First-principles data

gaseous HCO (name: formyl radical) was studied in ωB97M-V//ωB97X-D3(BJ), where its C 2p AO contribution to the ionized MO (vertical ionization) equals 41 %, its O 2p AO contribution to the ionized MO (vertical ionization) equals 32 %, its C 2s AO contribution to the ionized MO (vertical ionization) equals 13 %, its H 1s AO contribution to the ionized MO (vertical ionization) equals 10 % and its RMS radius of the vertically ionized orbital equals 1.3 Å.
An O atom (bonded to 2 In and 1 Ga; 3.11 Å from the defect) at interstitial H (charge +1; as a hydroxyl; nearest metals Ga at 2.3 Å, Zn at 2.7 Å, In at 2.7 Å, Ga at 2.9 Å and In at 2.9 Å) in amorphous In-Ga-Zn-O (In:Ga:Zn = 1:3:2) was studied in LAK on r2SCAN geometries (remark: such values missed their lab check; a learned potential made the glass), where its oxygen-17 quadrupolar coupling C_Q equals 5.35 MHz.
A complex of F substituting for O and As substituting for Si (FO–AsSi) in α-quartz silica (defect charge -1, electron spin 1/2, point symmetry ~C1) was studied in r2SCAN on HSE06 geometries (remark: this charge is never the stable one), where its total arsenic spin population equals 0.67 electrons, its total fluorine spin population equals 0.03 electrons, its total oxygen spin population equals 0.28 electrons and its total silicon spin population equals 0.01 electrons.
HfBe5 (P6/mmm) (r2SCAN structure) was studied in PBEsol + Boltzmann transport with a constant mean free path (remark: the same calculation in r2SCAN missed its lab check), where its ordinary Hall effect (OHE) coefficient in a weak a-axis magnetic field at 295 K (negative for electrons) equals 5.66 ×10⁻¹⁰ m³/C, its low-field ordinary RH (295 K, H ∥ c) equals 6.83 ×10⁻¹⁰ m³/C and its orientation-averaged normal Hall coefficient at 295 K (low field, negative for n-type conduction) equals 6.05 ×10⁻¹⁰ m³/C.
Within RPBE//PBE0-D3(BJ), the gas-phase reaction SiFI3 → SiFI2 + I is found to have a molar enthalpy of reaction at 298 K of 241.3 kJ mol⁻¹.
Within ωB97M-V/SMD//B3LYP-D4, neutral hydrolysis of the Si–C bond of the SiC or SiCO model cluster Si(CH2SiH3)F2-CH2SiH3 in water (direct mechanism in pure water, no adduct, 3 extra explicit H2O) (remark: this method missed its lab check) is found to have an electronic energy of the pre-reaction complex with respect to the separated reactants of -21.0 kJ mol⁻¹, an electronic energy of the transition state relative to the separated reactants (Si-O forms, Si-C breaks and 4 H transfers) of 122.4 kJ/mol and an electronic energy of the product complex relative to the isolated reactants of -111.2 kJ mol⁻¹.
An O atom (bonded to 2 Ga and 1 Zn; 2.38 Å from the defect) at an O vacancy (charge +2; the missing O was bonded to 4 Zn; nearest metals Zn at 2.2 Å, Zn at 2.6 Å, Zn at 3.0 Å, Ga at 3.1 Å and Zn at 3.2 Å) in amorphous Ga-Zn mixed oxide with a molar Ga-to-Zn ratio of 1:2 was studied in r²SCAN (remark: such values missed their lab check; a learned potential made the glass), where its oxygen-17 quadrupolar coupling C_Q equals 4.16 MHz and its EFG asymmetry parameter η equals 0.51.
Within HSE06 on r2SCAN geometries, an O atom (bonded to 2 Ga and 1 Zn; 3.09 Å from the defect) at interstitial H (charge -1; as H on metal; nearest metals Ga at 1.7 Å, Ga at 1.8 Å, Ga at 2.5 Å, In at 2.8 Å and Ga at 3.2 Å) in amorphous phase of InGaZnO4 (270 K/ps quench) (remark: such values missed their lab check; a learned potential made the glass; usually not the lowest form at this charge; includes a lasting rearrangement of the glass) is found to have an oxygen-17 quadrupolar coupling C_Q of 5.74 MHz.
Within HSE06 on r2SCAN+rVV10 geometries, a free-standing (101) slab of monoclinic (P21/c) ZrO2 with 7 cation layers (bare surfaces) (remark: not checked against measurements; the k-mesh can miss a band edge) is found to have a bulk-referenced electron affinity (average of the two surfaces) of 1.67 eV.
Within rev-vdW-DF2//r2SCAN+rVV10, the etch step (*Ge)3GeCl + Cl(g) → (*Ge)2GeCl2 + *Ge• (Cl• breaking the Ge-Ge back bond) on (111) surface of germanium with one Cl atop every top-layer Ge atom (periodic surface cell, 1.25 nm² in area) (remark: not checked against measurements; its electronic state is in doubt; other bonds change too; without the halogen atom's spin-orbit coupling) is found to have an E(product) − E(separated reactants) of -0.96 eV.
An O atom (of a hydroxyl; neighbours In at 2.10 Å (which has 4 O), In at 2.26 Å (6 O); H at 0.979 Å; 0.98 Å from the defect) at interstitial H (charge +1; as a hydroxyl; nearest metals Zn at 2.5 Å, Zn at 2.6 Å, In at 2.6 Å, In at 2.6 Å and In at 2.8 Å) in amorphous In-Ga-Zn oxide (In:Ga:Zn = 5:1:6) (1 eV broadening, energy scale calibrated to ZnO's measured peak) was studied in r2SCAN with a full core hole (remark: such values missed their lab check; a learned potential made the glass), where its O K-edge absorption onset at a cross section of 0.25 Mb equals 532.83 eV, its centre of gravity of the oxygen K-edge X-ray absorption spectrum over 528–548 eV equals 539.06 eV, its 1st peak energy in O K-XANES (of 2 peaks) equals 537.3 eV and its photon energy of O K-edge absorption peak 2 of 2 equals 543.0 eV.
La on Hf's site in HfO2 (Pca21) was studied in HSE06 (remark: not checked against measurements), where its luminescence band width at 300 K for capture of an electron by the defect with charge 0 equals 0.81 eV.
Si-doped, O-deficient polar orthorhombic Pca2_1 HfO2 with Si on 6.25% of cation sites and uncompensated vacancies on 3.12% of O sites (unstressed, disorder represented by a single Hf30Si2O62 quasirandom cell) was studied in r2SCAN+rVV10, where its average Bader charge per Si atom equals 3.31 e, its average Bader charge per Hf atom equals 2.65 e and its average Bader charge per O atom equals -1.39 e.
Within r²SCAN, ZnO (space group P63mc) with 2.08% H occupancy of the O sites (8.8×10²⁰ H atoms per cm³) (neutral dopant in a 3m configuration, repeated periodically, cell clamped at the dopant-free r2SCAN lattice, SO coupling ignored) (remark: not checked against measurements; another form is close in energy, and other methods may prefer it) is found to have a Fermi level position above the conduction band edge of the undoped host in the rigid-band approximation (RBA) at the same electron count of 1.060 eV and a rigid-band density of states at the Fermi level of the undoped host at the same electron concentration of 1.7e+21 per eV per cm³.
Within PBEsol + Boltzmann transport with a constant mean free path, orthorhombic MgAlSi (Pnma) (r²SCAN meta-GGA geometry, axes labelled c, a, b from longest to shortest) (remark: the same calculation in r2SCAN missed its lab check; so anisotropic that a polycrystal's value can lie far from the mean) is found to have an apparent carrier density 1/(e·abs(⟨RH⟩)) at 295 K of 4.84 ×10²² cm⁻³ and a ratio of Hall mobility to mean free path (in nm) at 295 K of 0.922 cm²/(V s).
the reaction MoO(NH3)Cl2* → MoO(NH2)Cl2* + H* on Mo/N-terminated β-Mo2N(001) was studied in optB88-vdW//rev-vdW-DF2 (remark: the same calculation in rev-vdW-DF2 missed its lab check), where its forward activation barrier from the adsorbed reactant equals 0.76 eV.
Within transition-state theory on PBE0-D3(BJ), the gas-phase reaction Zr(MeCp)2Me(OMe) + H2O → Zr(MeCp)2(OH)(OMe) + CH4 (remark: not checked against measurements; the barrier from the reactants' complex may be much higher) is found to have a log10 of the rate per molecule in s⁻¹ at a co-reactant partial pressure of 100 Pa and 200 °C of -3.1, a log10 of the rate per molecule in s⁻¹ at a co-reactant partial pressure of 100 Pa and 300 °C of -2.3 and a log10 of the rate per molecule in s⁻¹ at a co-reactant partial pressure of 100 Pa and 400 °C of -1.6.
Within r²SCAN, a free-standing 1.17 nm thick (010) film of NiSi (Pnma) (7 atomic layers, with 3.5 F atoms/nm² adsorbed in an ordered layer on the top face, 300 K, current along [100], by projection on atomic spheres) is found to have a ballistic conductance fraction on the F adatoms of 0.4 %, a fraction of the ballistic conductance carried by layer 1 from the top (Ni/Si) of 16.1 %, a fraction of the ballistic conductance carried by layer 2 from the top (Ni/Si) of 12.9 %, a fraction of the ballistic conductance carried by layer 3 from the top (Ni/Si) of 12.7 %, a fraction of the ballistic conductance carried by layer 4 from the top (Ni/Si) of 12.8 % and a fraction of the ballistic conductance carried by layer 5 from the top (Ni/Si) of 12.7 %.
A Hf atom (bonded to 4 I, and to O of the surface) of intact adsorbed HfI4 on TiN(111) with a complete O monolayer at the would-be N positions and 1/3 ML of H bound to O (surface coverage 1.08 nm⁻²) was studied in r2SCAN ΔSCF on r2SCAN+rVV10 geometries (remark: its lab check passed, but had no case like this; an idealized termination; its calibration, in a metal, may not carry over; less sure for a transition metal in a compound), where its Fermi-referenced Hf 4f7/2 XPS binding energy calibrated to a single measured peak equals 16.66 eV.
Cd substituting for Si (CdSi) in zinc blende Si0.5Ge0.5 (F-43m) (ordered alloy, lowest-energy configuration for each charge state) was studied in DD-r2SCAN (remark: the spin is unsure; not checked against measurements), where its (0/−1) acceptor level above the valence band equals 0.29 eV, its pressure coefficient of the energy separation from the VBM up to the (0/-1) level equals -1 meV/GPa and its pressure coefficient of the (0/-1) transition level relative to the conduction band, as depth below the CBM equals -15 meV/GPa.
interstitial O in amorphous In-Zn oxide (In:Zn = 5:1) (at a site where it rests at charge 0 as a peroxide ion, with O bonded to Zn at 1.95 Å, In at 2.36 Å, and O bonded to Zn at 2.12 Å, In at 2.15 Å) was studied in DD-PBE0 (remark: a learned potential made the glass; not checked against measurements, and a related check on crystals missed; a single hole may be bound too weakly; one site in one model), where its defect correlation energy U_eff equals -1.44 eV.
Within transition-state theory on optB88-vdW//r2SCAN+rVV10, the reaction Ru(EtCp)2 → C14H17Ru* + H* (by C-H scission; Ru(EtCp)2 = bis(ethylcyclopentadienyl)ruthenium) at a full inhibitor layer of trimethoxy(propyl)silane (bound by Si(nPr)(OMe)3 → SiC5H13O2* + CH2O* + ½ H2; 2.0 per nm²), less one molecule per cell, on clean Mo(110) (1.54 nm² surface unit cell, gas-phase pressure of 10 Pa) (remark: not checked against measurements; with estimated vibrations) is found to have a log10 of the site-normalized net reaction rate in s⁻¹ at 150 °C, with competing channels neglected of 4.2, a log10 of the site-normalized net reaction rate in s⁻¹ at 250 °C, with competing channels neglected of 4.1 and a log10 of the site-normalized net reaction rate in s⁻¹ at 350 °C, with competing channels neglected of 4.1.
Within ωB97M-V without VV10//ωB97X-D3(BJ), gaseous Ni(CO)2(PF3) (name: dicarbonyl(trifluorophosphine)nickel) (remark: not checked against measurements) is found to have an α_iso (static, electronic) of 12.3 Å3.
Within PBEsol on HSE06 geometries, interstitial N (N_i) in monoclinic gallium(III) oxide (charge +2, spin 1/2, about C1 symmetry, nucleus: Ga with 6 O at 1.90 to 2.05 Å, 2.77 Å from the atom with the most spin) is found to have a ⁶⁹Ga nuclear quadrupole coupling eQV_zz/h of 7.35 MHz and a net unpaired spin inside the atomic Voronoi polyhedron of 0.017 electrons.
Within r2SCAN+rVV10//rev-vdW-DF2, Al(CH3)_ads on tungsten (110) (remark: the same calculation in rev-vdW-DF2 missed its lab check) is found to have a reaction energy of formation from solid aluminum, gaseous CH4 and gaseous H2 of -0.88 eV.
A complex of a Si-on-N antisite defect and Hf substituting for Si (SiN–HfSi) in beta-silicon nitride (P6_3/m) (charge +4, Cs symmetry, atom: the defect's Si, with 4 N and 1 Si as neighbours) was studied in r²SCAN (remark: further local modes may be missing), where its highest local vibrational mode (LVM) frequency with only this atom allowed to move equals 709 cm^-1, its middle principal Einstein frequency of the atom with the rest of the lattice held fixed equals 550 cm^-1 and its Einstein wavenumber along the softest principal axis (all other atoms fixed) equals 467 cm^-1.
Si-O cleavage by aqueous acetic acid in a Si(OSiH3)(OH)2-OSiH3 cluster representing SiO2 (microsolvated by 3 extra waters, 1 mol/L etchant, associative route) was studied in ωB97M-V/C-PCM//B3LYP-D4 (remark: this method missed its lab check), where its Gibbs energy of activation at 25 °C taken as the largest increase from the reactants or any preceding minimum equals 86.9 kJ mol⁻¹ and its log₁₀(k_TST/s⁻¹) per bond (25 °C, [etchant] = 1 M) equals -2.4.
the gas-phase reaction AlH2(OtBu) → AlH2 + OtBu was studied in ωB97M(2)//PBE0-D3(BJ) (remark: not checked against measurements), where its bond dissociation enthalpy at 298 K equals 492.7 kJ mol⁻¹.
The reaction Si-H + HF → Si-F + H2 of one molecule with one Si-H bond in hydrogenated amorphous silicon, with 10% H (modelled as H12Si108) (at one 1.49 Å bond picked for a low transition state, with the attacked Si bonded to H at 1.49, H at 1.49, Si at 2.30 and Si at 2.30 Å, and the leaving H to Si at 1.49 Å, the 2nd of 2 such) was studied in rev-vdW-DF2 on r2SCAN+rVV10 geometries (remark: not checked against measurements; a learned potential made the glass; some cells of the glass have a lower form), where its encounter complex energy relative to the infinitely separated molecule and glass equals -0.40 eV.
Within scalar-relativistic r2SCAN, an isolated pair of neutral Zn and In atoms (lowest electronic state found, spin-unrestricted) is found to have an expectation value of the S² operator with the atoms 0.7 Å apart of 0.76, an expectation value of the S² operator with the atoms 0.8 Å apart of 0.76, an expectation value of the S² operator with the atoms 0.9 Å apart of 0.76, an expectation value of the S² operator with the atoms 1 Å apart of 3.75, an expectation value of the S² operator with the atoms 1.1 Å apart of 3.76 and an expectation value of the S² operator with the atoms 1.2 Å apart of 3.76.
Within CCSD(T)//ωB97X-D3(BJ), gaseous HfCl2(NH3) (name: amminedichlorohafnium) (remark: not checked against measurements) is found to have a vertical ionisation energy (VIE) of 6.37 eV, an IP_ad of 5.80 eV, an EA_ad of 0.72 eV and a VDE (anion) of 0.88 eV.
an extra Mo atom in amorphous GeO2 (charge +3, mean over cells' lowest sites) was studied in r²SCAN (remark: a learned potential made the glass), where its q_Bader(Mo) equals 2.57 e and its total spin moment of the cell equals 1 μ_B.